Relaxed structures from a DFT study of Ga on C's site in SiC (P63mc); 4H polytype, hexagonal (h) C site, neutral

They can include metastable forms, forms that only their symmetry keeps from distorting, and reference structures, such as a clean host or a free molecule. Many lattices were held, and may come from another functional.

A supercell with the defect (35 C, 1 Ga and 36 Si atoms, net moment 1 μB), relaxed in r2SCAN:
72
Lattice="9.228 0 0 4.614 7.9917 0 0 0 10.0714" pbc="T T T"
Si 4.614 2.666 0.01
Si 3.08 5.323 0.01
Si 6.149 5.324 0.01
Si 9.228 5.324 0.002
Si 7.689 7.99 0.002
Si 10.767 7.99 0.002
C 1.581 2.687 1.797
C 7.647 2.686 1.797
C 4.614 7.939 1.797
C 6.155 -0.001 1.893
C 4.614 2.662 1.889
C 3.076 5.326 1.889
C 6.152 5.325 1.889
C 9.228 5.323 1.893
C 7.688 7.991 1.893
Si 9.228 1.774 2.219
Si 3.071 1.782 2.506
Si 6.157 1.782 2.506
Si 4.614 4.438 2.514
Si 7.685 4.429 2.506
Si 10.771 4.429 2.506
Si 6.142 7.101 2.506
Si 9.228 7.101 2.521
Si 12.314 7.101 2.506
C 3.118 1.773 4.405
C 6.11 1.773 4.405
Ga 9.228 1.773 4.366
C 4.614 4.438 4.411
C 7.67 4.474 4.405
C 10.787 4.474 4.405
C 6.173 7.065 4.405
C 9.228 7.102 4.411
C 12.283 7.066 4.405
Si 4.614 2.664 5.036
Si 3.079 5.324 5.036
Si 6.15 5.324 5.036
Si 9.228 5.326 5.032
Si 7.69 7.989 5.032
Si 10.766 7.989 5.032
Si 1.742 2.779 5.154
Si 7.486 2.78 5.154
Si 4.614 7.754 5.154
C 4.614 2.663 6.922
C 3.078 5.325 6.922
C 6.151 5.324 6.922
C 9.228 5.327 6.917
C 7.691 7.989 6.917
C 10.765 7.989 6.917
C 1.577 2.684 7.001
C 7.652 2.684 7.001
C 4.614 7.945 7.001
Si 1.547 0.881 7.558
Si 4.614 0.887 7.555
Si 7.681 0.881 7.558
Si 3.104 3.565 7.588
Si 6.125 3.566 7.588
Si 9.228 3.56 7.558
Si 4.614 6.182 7.588
Si 7.689 6.213 7.555
Si 10.768 6.213 7.555
C 1.543 0.883 9.437
C 4.614 0.888 9.45
C 7.685 0.883 9.437
C 3.103 3.565 9.447
C 6.125 3.565 9.447
C 9.228 3.556 9.437
C 4.614 6.182 9.447
C 7.688 6.213 9.45
C 10.768 6.212 9.45
Si 1.564 2.676 10.02
Si 7.665 2.676 10.02
Si 4.614 7.96 10.02

A supercell with the defect (127 C, 1 Ga and 128 Si atoms, net moment 1 μB), relaxed in r2SCAN:
256
Lattice="12.304 0 0 6.152 10.6556 0 0 0 20.1428" pbc="T T T"
Si 6.151 0 -0.002
Si 10.763 7.99 -0.001
Si 13.842 7.991 -0.002
C 1.575 2.687 1.797
C 10.72 2.694 1.79
C 6.154 10.6 1.789
C 3.071 0.001 1.889
C 6.153 0.001 1.887
C 9.236 0.004 1.889
C 4.613 2.665 1.88
C 7.686 2.667 1.878
C 3.077 5.327 1.879
C 6.149 5.326 1.88
C 9.221 5.329 1.875
C 12.303 5.325 1.889
C 4.615 7.985 1.877
C 7.687 7.984 1.875
C 10.764 7.991 1.888
C 13.844 7.993 1.888
Si 12.295 1.77 2.22
Si 3.069 1.784 2.502
Si 6.152 1.78 2.511
Si 9.233 1.79 2.503
Si 4.614 4.44 2.512
Si 7.688 4.442 2.512
Si 10.756 4.441 2.505
Si 13.846 4.433 2.503
Si 6.152 7.1 2.512
Si 9.225 7.102 2.513
Si 12.306 7.105 2.518
Si 15.383 7.102 2.512
Si 7.684 9.758 2.506
Si 10.766 9.77 2.518
Si 13.849 9.772 2.518
Si 16.932 9.762 2.504
C 3.113 1.778 4.41
C 6.154 1.778 4.409
C 9.193 1.794 4.41
Ga 12.279 1.753 4.376
C 4.616 4.442 4.412
C 7.686 4.447 4.412
C 10.724 4.529 4.407
C 13.866 4.486 4.41
C 6.155 7.095 4.412
C 9.233 7.107 4.41
C 12.311 7.116 4.413
C 15.381 7.106 4.41
C 7.742 9.684 4.407
C 16.908 9.715 4.41
C 10.775 9.772 4.413
C 13.855 9.777 4.414
Si 6.16 0.001 5.036
Si 9.247 0.008 5.036
Si 4.641 2.67 5.043
Si 7.669 2.675 5.041
Si 6.151 5.327 5.04
Si 12.298 5.343 5.037
Si 3.095 5.354 5.042
Si 9.206 5.365 5.04
Si 4.61 7.965 5.04
Si 7.709 7.954 5.04
Si 10.767 7.995 5.034
Si 13.847 8 5.035
Si 9.23 10.645 5.036
Si 6.198 10.403 5.15
Si 1.746 2.799 5.171
Si 10.581 2.84 5.153
C 3.076 -0.001 6.926
C 6.155 0.002 6.924
C 9.235 0.004 6.924
C 4.616 2.667 6.934
C 7.686 2.669 6.934
C 3.08 5.329 6.934
C 6.15 5.326 6.932
C 9.22 5.333 6.935
C 12.304 5.331 6.926
C 4.616 7.983 6.934
C 7.69 7.981 6.935
C 10.766 7.993 6.924
C 13.845 7.994 6.924
C 1.569 2.684 7.009
C 10.727 2.696 7.011
C 6.159 10.601 7.012
Si 1.542 0.876 7.577
Si 4.615 0.886 7.559
Si 7.692 0.89 7.558
Si 10.767 0.886 7.568
Si 3.101 3.567 7.608
Si 6.151 3.552 7.567
Si 9.2 3.569 7.608
Si 12.298 3.564 7.58
Si 4.614 6.214 7.568
Si 7.687 6.213 7.57
Si 10.761 6.218 7.56
Si 13.842 6.219 7.559
Si 6.153 8.845 7.608
Si 9.226 8.875 7.559
Si 12.305 8.88 7.554
Si 15.384 8.88 7.558
C 12.302 8.878 9.448
C 1.538 0.885 9.465
C 4.612 0.887 9.452
C 7.689 0.888 9.452
C 10.765 0.887 9.46
C 6.149 3.55 9.459
C 3.086 3.557 9.483
C 9.21 3.559 9.485
C 12.302 3.554 9.466
C 4.612 6.212 9.459
C 7.686 6.212 9.461
C 10.762 6.213 9.454
C 13.841 6.214 9.453
C 6.15 8.858 9.486
C 9.224 8.877 9.454
C 15.381 8.878 9.452
Si 9.228 -0.001 10.077
Si 1.539 2.664 10.084
Si 4.618 2.661 10.088
Si 7.683 2.662 10.089
Si 10.761 2.665 10.082
Si 6.15 5.326 10.082
Si 9.224 5.332 10.09
Si 12.303 5.33 10.08
Si 15.38 5.332 10.088
Si 4.61 7.985 10.089
Si 7.692 7.985 10.09
Si 10.765 7.991 10.074
Si 13.841 7.992 10.073
Si 6.151 10.649 10.082
Si 9.229 10.653 10.08
Si 12.304 10.654 10.073
C 9.227 -0.001 11.962
C 1.538 2.664 11.967
C 4.616 2.661 11.969
C 7.686 2.661 11.97
C 10.765 2.664 11.966
C 6.151 5.327 11.965
C 9.228 5.331 11.97
C 12.303 5.33 11.964
C 15.379 5.33 11.969
C 7.693 7.989 11.97
C 10.767 7.992 11.96
C 13.841 7.992 11.96
C 16.914 7.989 11.97
C 6.152 10.654 11.965
C 9.229 10.654 11.963
C 12.304 10.654 11.959
Si 3.077 1.775 12.593
Si 6.152 1.773 12.596
Si 9.228 1.775 12.593
Si 12.304 1.776 12.592
Si 4.614 4.44 12.595
Si 7.69 4.44 12.595
Si 10.767 4.441 12.593
Si 13.841 4.441 12.594
Si 6.152 7.104 12.595
Si 9.232 7.106 12.597
Si 12.305 7.106 12.592
Si 15.377 7.106 12.596
Si 7.692 9.767 12.593
Si 10.768 9.767 12.592
Si 13.842 9.768 12.591
Si 16.917 9.768 12.593
C 3.078 1.776 14.482
C 6.153 1.774 14.483
C 9.229 1.776 14.482
C 12.305 1.777 14.481
C 4.615 4.441 14.484
C 7.691 4.441 14.484
C 10.768 4.442 14.482
C 13.843 4.442 14.482
C 6.153 7.105 14.484
C 9.233 7.107 14.483
C 12.306 7.107 14.483
C 15.378 7.106 14.483
C 7.693 9.769 14.482
C 10.769 9.768 14.483
C 13.842 9.768 14.482
C 16.918 9.769 14.482
Si 0 0 15.101
Si 3.079 -0.001 15.103
Si 6.153 -0.001 15.108
Si 9.227 -0.001 15.103
Si 1.539 2.664 15.101
Si 4.616 2.662 15.103
Si 7.688 2.662 15.102
Si 10.766 2.665 15.101
Si 6.152 5.328 15.106
Si 9.23 5.331 15.102
Si 12.304 5.331 15.103
Si 15.379 5.33 15.103
Si 7.693 7.992 15.102
Si 10.768 7.993 15.108
Si 13.841 7.993 15.108
Si 16.915 7.991 15.102
C 1.54 2.665 16.983
C 4.616 2.661 16.985
C 7.685 2.661 16.984
C 10.763 2.665 16.983
C 6.151 5.327 16.989
C 9.228 5.332 16.983
C 12.303 5.332 16.987
C 15.379 5.331 16.985
C 7.694 7.989 16.983
C 10.767 7.992 16.994
C 13.841 7.992 16.994
C 16.913 7.989 16.983
C 6.152 10.652 16.982
C 9.231 10.653 16.987
C 12.304 10.654 16.994
C 15.377 10.654 16.987
Si 1.54 0.885 17.607
Si 4.613 0.886 17.621
Si 7.689 0.887 17.621
Si 10.762 0.885 17.607
Si 3.082 3.555 17.604
Si 6.15 3.55 17.618
Si 9.217 3.556 17.602
Si 12.302 3.555 17.606
Si 4.612 6.214 17.617
Si 7.688 6.214 17.617
Si 10.764 6.215 17.621
Si 13.84 6.215 17.621
Si 6.15 8.868 17.602
Si 9.227 8.878 17.621
Si 12.303 8.879 17.626
Si 15.379 8.879 17.621
C 1.539 0.883 19.492
C 4.611 0.885 19.516
C 7.688 0.886 19.516
C 10.761 0.885 19.492
C 6.148 3.549 19.51
C 3.09 3.559 19.483
C 9.205 3.561 19.479
C 12.301 3.554 19.492
C 4.611 6.212 19.509
C 7.685 6.212 19.508
C 10.762 6.214 19.516
C 13.839 6.214 19.516
C 6.149 8.853 19.478
C 9.225 8.877 19.516
C 12.301 8.878 19.52
C 15.378 8.878 19.516
Si 3.071 0 20.137
Si 9.231 0.001 20.137
Si 1.557 2.675 20.082
Si 4.613 2.665 20.131
Si 7.686 2.666 20.131
Si 10.739 2.679 20.08
Si 3.077 5.326 20.131
Si 6.149 5.326 20.134
Si 9.221 5.327 20.13
Si 12.302 5.324 20.136
Si 4.615 7.986 20.13
Si 7.686 7.985 20.13
Si 6.151 10.623 20.08

A supercell with the defect (35 C, 1 Ga and 36 Si atoms, net moment 1 μB), relaxed in HSE06 with r2SCAN's correction to the forces for the k-mesh:
72
Lattice="9.2062 0 0 4.6031 7.9728 0 0 0 10.0483" pbc="T T T"
Si 4.6 2.659 0.012
Si 3.069 5.311 0.012
Si 6.131 5.311 0.013
Si 9.203 5.312 0.003
Si 7.667 7.971 0.003
Si 10.738 7.971 0.004
C 1.582 2.685 1.789
C 7.629 2.683 1.793
C 4.604 7.922 1.793
C 3.067 0.001 1.89
C 6.14 0.001 1.89
C 4.604 2.657 1.887
C 3.07 5.316 1.887
C 6.138 5.315 1.888
C 9.207 5.312 1.89
Si 9.215 1.777 2.202
Si 3.067 1.782 2.5
Si 6.147 1.782 2.502
Si 4.606 4.431 2.51
Si 7.671 4.422 2.503
Si 10.749 4.423 2.5
Si 6.13 7.09 2.503
Si 9.209 7.089 2.517
Si 12.288 7.09 2.502
C 3.114 1.776 4.395
C 6.101 1.776 4.396
Ga 9.207 1.774 4.353
C 4.609 4.435 4.401
C 7.657 4.47 4.397
C 10.765 4.47 4.395
C 6.163 7.057 4.397
C 9.211 7.092 4.402
C 12.258 7.057 4.396
Si 3.07 0.002 5.022
Si 6.139 0.003 5.021
Si 4.606 2.663 5.024
Si 3.073 5.317 5.024
Si 6.138 5.317 5.025
Si 9.208 5.318 5.022
Si 1.75 2.783 5.144
Si 7.464 2.779 5.151
Si 4.603 7.735 5.151
C 4.603 2.658 6.906
C 3.07 5.314 6.906
C 6.136 5.314 6.907
C 9.206 5.316 6.903
C 7.673 7.972 6.903
C 10.739 7.972 6.903
C 1.572 2.679 6.984
C 7.632 2.68 6.992
C 4.603 7.926 6.992
Si 1.541 0.877 7.541
Si 4.601 0.885 7.539
Si 7.66 0.878 7.543
Si 9.203 3.551 7.541
Si 7.668 6.198 7.539
Si 10.739 6.198 7.539
Si 3.095 3.557 7.571
Si 6.105 3.558 7.574
Si 4.601 6.164 7.574
C 1.534 0.878 9.417
C 4.597 0.883 9.429
C 7.66 0.877 9.418
C 9.2 3.544 9.417
C 3.091 3.555 9.424
C 6.103 3.555 9.427
C 4.597 6.163 9.427
C 7.664 6.195 9.429
C 10.736 6.195 9.429
Si 1.559 2.671 9.993
Si 7.643 2.671 9.996
Si 4.6 7.941 9.996

A supercell with the defect (35 C, 1 Ga and 36 Si atoms, net moment 1 μB), relaxed in PBEsol with r2SCAN's correction to the forces for the k-mesh:
72
Lattice="9.2371 0 0 4.6185 7.9995 0 0 0 10.0796" pbc="T T T"
Si 4.615 2.668 0.012
Si 3.079 5.329 0.012
Si 6.152 5.329 0.014
Si 9.233 5.329 0.003
Si 7.693 7.998 0.003
Si 10.774 7.998 0.003
C 1.585 2.692 1.799
C 7.653 2.691 1.801
C 4.619 7.947 1.8
C 3.076 0 1.895
C 6.16 0 1.895
C 4.619 2.665 1.893
C 3.079 5.333 1.893
C 6.159 5.333 1.895
C 9.237 5.329 1.896
Si 9.241 1.78 2.211
Si 3.077 1.787 2.51
Si 6.166 1.787 2.51
Si 4.621 4.446 2.517
Si 7.697 4.436 2.511
Si 10.784 4.437 2.51
Si 6.15 7.114 2.511
Si 9.239 7.112 2.524
Si 12.328 7.113 2.509
C 3.13 1.781 4.407
C 6.119 1.78 4.408
Ga 9.243 1.786 4.37
C 4.626 4.451 4.414
C 7.686 4.482 4.41
C 10.803 4.488 4.408
C 6.183 7.087 4.409
C 9.241 7.115 4.416
C 12.296 7.082 4.407
Si 3.081 0.005 5.037
Si 6.158 0.003 5.037
Si 4.622 2.674 5.041
Si 3.086 5.335 5.041
Si 6.16 5.336 5.04
Si 9.241 5.334 5.038
Si 1.755 2.789 5.159
Si 7.485 2.785 5.165
Si 4.614 7.76 5.165
C 4.619 2.667 6.928
C 3.081 5.334 6.928
C 6.159 5.333 6.927
C 9.238 5.334 6.924
C 7.699 7.999 6.924
C 10.775 7.999 6.924
C 1.579 2.688 7.009
C 7.66 2.688 7.013
C 4.619 7.957 7.012
Si 1.547 0.882 7.565
Si 4.616 0.888 7.562
Si 7.686 0.882 7.566
Si 3.107 3.57 7.594
Si 6.127 3.571 7.596
Si 9.236 3.563 7.564
Si 4.617 6.186 7.595
Si 7.695 6.219 7.562
Si 10.776 6.219 7.562
C 1.538 0.881 9.447
C 7.685 0.88 9.448
C 9.231 3.556 9.447
C 4.612 0.886 9.458
C 3.102 3.567 9.455
C 6.123 3.567 9.457
C 4.612 6.183 9.456
C 7.689 6.215 9.459
C 10.772 6.215 9.459
Si 1.562 2.68 10.026
Si 7.668 2.679 10.027
Si 4.615 7.967 10.026
